Computed values

We ran r²SCAN+rVV10 on Sr7Sn3O2 in Cmmm and found that its work of adhesion to Al(111) by r2SCAN+rVV10 is 1.44 J/m².
When antiperovskite Ca3SnO in Pm-3m (partner: Al(111)) is calculated with r²SCAN+rVV10, the work of adhesion to Al(111) by r2SCAN+rVV10 is 1.02 J/m².
When DyZrP2 in R-3m (partner: Al(111), face: (0 0 1)) is calculated with r²SCAN+rVV10, the work of adhesion to Al(111) by r2SCAN+rVV10 is 1.47 J/m².